TiN(111), with a full layer of O in the places of the next N, and H on one O in three versus amorphous Si3N4 with 4.3 NH2 and 4.3 NH per nm², initial uptake of bis(acetylacetonato)dioxomolybdenum with no inhibitor, at 10 Pa precursor; transition-state theory on r²SCAN+rVV10 (no better than guessing on published processes) (remark: this method missed its lab check on sticking probabilities; first steps on ideal surfaces, not a film's selectivity; one patch of a glass that a learned potential made; the limits are for a further step that takes 1 s or no time; the slab has a lower form; this approach missed its lab check on selectivity; uptake on Si3N4 may be too low; uptake on oxidised TiN may be too low); lower limit of log10 of the uptake rate on oxidised TiN over that on Si3N4 (150 °C) -5.8; upper limit of log10 of the uptake rate on oxidised TiN over that on Si3N4 (150 °C) 1.2